Simulation summary

γ2-Mn₅Al₈ (R3m), rhenium-on-manganese substitution (next to 6 Al and 6 Mn), 1 out of 10 by DFT (r2SCAN) -> energy of substitution 0.1 eV
TlCuHfSe3 (Cmcm), neutral Hf interstitial, 36-atom cell by DFT (r2SCAN) -> maximum displacement of a host atom from its unrelaxed position 1.208 angstrom
BaMgPtGe₂ (100) surface (I4̄m2), 4.4 Å thick layer by r2SCAN+SOC (remark: doubtful) -> DOS within ~0.2 eV of E_F 0.486 states/eV per atom
D022 vanadium trialuminide (I4/mmm), bismuth-on-aluminum substitution (site 1 of 2), 1 out of 27 by DFT (LDA) (remark: doubtful: the average over energy may be far from the value at the Fermi level itself, and can even change the other way) -> DOS within ~0.4 eV of E_F 0.479 states/eV per atom